Simulation summary

With r2SCAN meta-GGA, we obtain for Li2BC [P3m1] a net magnetization of 0.0 μB/atom.

With DFT (PBE), we obtain for NaIn2AlF6 [Fm-3m] a volume per atom of 15 Å^3/atom.